First-principles data

1. α-Hg2MoO4 in C2/c: r2SCAN+rVV10 hole effective mass at 10° from [101̄] 0.40 m_e, hole effective mass at 24° from [101] 0.88 m_e, hole mass along the b-axis 1.1 m_e
2. C₁₄H₂₂CoN₄O₁₂ in P1̄, No. 2: r2SCAN+rVV10 main component Vzz of the EFG tensor at Co -12.0 ×10²¹ V/m², asymmetry parameter η of the Co EFG tensor 0.11, Co quadrupolar coupling constant CQ (absolute value) 122 MHz, position of the highest-frequency peak in the cobalt NQR spectrum 26.0 MHz
3. LiLa2NbO6 in P21/c: r2SCAN meta-GGA La quadrupolar coupling constant CQ (absolute value) 57.0 MHz, position of the highest-frequency peak in the lanthanum NQR spectrum 12.1 MHz, main component Vzz of the EFG tensor at Nb -1.57 ×10²¹ V/m², asymmetry parameter η of the Nb EFG tensor 0.94, Nb quadrupolar coupling constant CQ (absolute value) 12.1 MHz, position of the highest-frequency peak in the niobium NQR spectrum 1.87 MHz
4. Ba-Sn-Bi compound BaSn₆Bi₂ in C2/m, No. 12: r2SCAN+rVV10 total DOS at the Fermi energy calculated with SOC 0.30 per eV per atom
5. Gd3Al4CmO12 in Pm: r2SCAN meta-GGA Gd-projected spin moment magnitude from a calculation with spin-orbit coupling 6.83 μB, size of the spin moment μS per curium atom with spin-orbit interaction included 6.22 μB, total spin magnetic moment with spin-orbit coupling 0.14 μB per formula unit
6. BeSnCl₄ (beryllium tin chloride) in Pmn2₁, No. 31: r2SCAN+rVV10 mean Bader basin volume V_Bader of Be 1.8 Å3, mean Bader basin volume V_Bader of Sn 24.1 Å3, mean Bader basin volume V_Bader of Cl 31.2 Å3
7. Sr-Zn-Ga compound Sr₃ZnGa in Cmcm, No. 63: r2SCAN+rVV10 ρλ along the worst axis 34.9 ×10⁻¹⁶ Ω m²
8. Mg-Ni compound MgNi in Pm3̄m, No. 221: r2SCAN meta-GGA ε″ (interband, 0.5 eV) 41, ε″ (interband, 0.75 eV) 30, ε″ (interband, 1 eV) 24, ε″ (interband, 1.25 eV) 21, ε″ (interband, 1.5 eV) 18, ε″ (interband, 2 eV) 10
9. Pd-Al-Sn compound Pd₈Al₂Sn in C2/m, No. 12: r2SCAN meta-GGA CIE 1976 lightness 81, CIELAB red-green coordinate a* 0.00, b* (CIELAB color) 6, C* 6
10. Ir-Al compound Ir₂Al₅ in Cccm, No. 66: r2SCAN meta-GGA Ir 5d electron count per atom (filled states) 8.2, EF-referenced center of mass of the occupied Ir 5d partial DOS -3.61 eV, Al 3p electron count per atom (filled states) 2.1, EF-referenced center of mass of the occupied Al 3p partial DOS -4.61 eV
11. Mg₂Pd₄InSb (magnesium palladium indium antimonide) in R3̄m, No. 166: r2SCAN meta-GGA absorption cross section per particle volume (C_abs/V) for a small sphere immersed in water, 400 to 700 nm 27 μm²/μm³, absorption cross section per particle volume (C_abs/V) for a small sphere immersed in water, 700 to 1350 nm 4.4 μm²/μm³
12. SrCa₇Mn₆Ti₂O₂₃ in P1, No. 1: r2SCAN+U second-order elastic constant C24 -0.6 GPa, second-order elastic constant C25 1.5 GPa, second-order elastic constant C26 0.4 GPa, second-order elastic constant C34 -2.3 GPa, second-order elastic constant C35 -1.8 GPa, second-order elastic constant C36 -8.8 GPa